compound	case	functional	remark	result
hydroxyl-bearing (111) face of In2O3 (bixbyite structure) with 3.4 OH per nm² in bridging sites	band of the antisymmetric deformation of CH3 bonded to Si (6 modes per cell) at the reacting site after the step O-H* + SiMe3(NMe2) → O-SiMe3* + HNMe2, 1.8 nm² supercell	DFT (PBEsol)	not checked against measurements; the product may have lower forms; rough, from few k-points	absolute IR intensity A per cell (E ∥ surface, both directions summed) 10 km/mol
α-cristobalite SiO2(101) with 4.9 single silanols per nm²	band of the Hf-N stretch of N bonded to two C and Hf (mixed with the rock of CH3 bonded to C; skeletal bend at N bonded to two C and Hf; the highest in wavenumber of 3 such; one mode per cell) at the reacting site after the step O-H* + Hf(NEtMe)4 → O-Hf(NEtMe)3* + HNEtMe, 1.6 nm² cell	r²SCAN+rVV10	not checked against measurements; the product may have lower forms	infrared intensity I⊥ (per cell, field perpendicular to the surface plane) 2.2 km/mol
β-Si3N4(0001) with 6.0 F and 6.0 NH per nm²	band of the Si-F stretch of F bonded to Si (mixed with the motion of the slab's own bonds; 9 modes per cell), 1.5 nm² cell	r²SCAN+rVV10	not checked against measurements	infrared intensity I⊥ (per cell, field perpendicular to the surface plane) 280 km/mol
diamond(111), with one H on each top C atom	band of the symmetric C-H stretch of CH3 bonded to Si (3 modes per cell) at the reacting site after the step C-H* + SiMe3(NMe2) → C-SiMe3* + HNMe2, 0.9 nm² cell	rev-vdW-DF2	not checked against measurements; the product may have lower forms	infrared intensity I⊥ (per cell, field perpendicular to the surface plane) 16 km/mol
amorphous Al2O3 surface carrying 7.2 × 10¹⁴ OH/cm²	band of the symmetric Al-O stretch of OH bonded to two Al (mixed with the skeletal bend at Al bonded to five O; one mode per cell), 1.1 nm² supercell	DFT (PBEsol)	not checked against measurements; one small patch, and a learned potential made the glass; less sure, as it couples to atoms that were held	infrared intensity I⊥ (per cell, field perpendicular to the surface plane) 12 km/mol
otherwise H-covered Si(001)-2×1	band of the umbrella of GeH3 bonded to Ge (mixed with the umbrella of GeH3 bonded to Si; one mode per cell) at the reacting site after the step Ge2H6(g) → GeH3* + GeH3* (at neighbouring atoms of two dimers in one row (bare Si and bare Ge)), 2.4 nm² cell	DFT (PBEsol)	not checked against measurements; the product may have lower forms	infrared intensity I⊥ (per cell, field perpendicular to the surface plane) 2.0 km/mol
AlN(10-10) fully covered with Al–NH2 and N–H groups (one adsorbate per top-layer Al or N)	band of the rock of CH3 bonded to C (mixed with the C-C stretch of CH3 bonded to C; N-C stretch of CH2 bonded to C and N; the 2nd highest in wavenumber of 3 such; 3 modes per cell) at the reacting site after the step N-H* + Hf(NEtMe)4 → N-Hf(NEtMe)3* + HNEtMe, 0.9 nm² supercell	rev-vdW-DF2	not checked against measurements; the product may have lower forms	infrared intensity I⊥ (per cell, field perpendicular to the surface plane) 0.4 km/mol
clean Si0.75Ge0.25(001)-2×1	band of the symmetric Ge-H stretch of GeH3 bonded to Si (one mode per cell) at the reacting site after the step GeH4(g) → GeH3* + H* (at the two atoms of one dimer (bare Si and bare Si)), 2.4 nm² cell	DFT (PBEsol)	not checked against measurements; the product may have lower forms	infrared intensity I⊥ (per cell, field perpendicular to the surface plane) 11 km/mol
(0001)-oriented SiC (4H polytype) with one hydrogen atom bonded to each uppermost silicon atom	band of the umbrella of CH3 bonded to Si (3 modes per cell) at the reacting site after the step Si-H* + SiMe3(NMe2) → Si-SiMe3* + HNMe2, 1.0 nm² supercell	DFT (PBEsol)	not checked against measurements; the product may have lower forms	infrared intensity I⊥ (per cell, field perpendicular to the surface plane) 8.5 km/mol
hydroxylated (-111) surface of monoclinic HfO2 with 2.3 terminal OH/nm² and 2.3 bridging OH/nm²	band of the O-H stretch of OH bonded to Hf (one mode per cell) at the reacting site before the step O-H* + WF6 → O-WF5* + HF, 1.3 nm² supercell	DFT (PBEsol)	not checked against measurements; rough, from few k-points	absolute IR intensity A per cell (E ∥ surface, both directions summed) 9.9 km/mol
H-covered Ge(001)-2×1, with its top layer of Si	band of the bend of SiH bonded to two Ge (mixed with the bend of H bonded to two Si; the lower in wavenumber of 2 such; one mode per cell) at the reacting site after the step H* + H* → H2(g) (with both atoms from the first of two neighbouring top atoms that aren't dimerised (SiH-H and SiH-H); each site atom also has an outer H), 2.6 nm² supercell	r²SCAN+rVV10	not checked against measurements; this method's intensities are noisy on Si and Ge, and weak ones by twofold or more; the product may have lower forms	infrared intensity I⊥ (per cell, field perpendicular to the surface plane) 0.6 km/mol
clean Ru(0001)	band of the antisymmetric deformation of CH3 bonded to N (mixed with the umbrella of CH3 bonded to N; the higher in wavenumber of 2 such; 2 modes per cell) at the reacting site before the step NMe2* + H* → HNMe2 (earlier: HNMe2 dissociates at a bond to H), 1.0 nm² supercell	DFT (PBEsol)	not checked against measurements	infrared intensity I⊥ (per cell, field perpendicular to the surface plane) 1.3 km/mol
hydroxylated wurtzite ZnO(10-10), with 3.0 terminal OH, 3.0 bridging OH and 3.0 H2O per nm²	band of the bend of OH bonded to three Zn (the higher in wavenumber of 2 such; 4 modes per cell), 1.3 nm² cell	DFT (PBEsol)	not checked against measurements	infrared intensity I⊥ (per cell, field perpendicular to the surface plane) 0.5 km/mol
Si0.5Ge0.5(100)-(2×1) with the single dangling bond of every dimer atom passivated by H	band of the rock of CH3 bonded to N (the 3rd highest in wavenumber of 3 such; 6 modes per cell) at the reacting site after the step Si-H* + Hf(NMe2)4 → Si-Hf(NMe2)3* + HNMe2, 1.2 nm² supercell	rev-vdW-DF2	not checked against measurements; one random arrangement of the alloy; the product may have lower forms	infrared intensity I⊥ (per cell, field perpendicular to the surface plane) 1.8 km/mol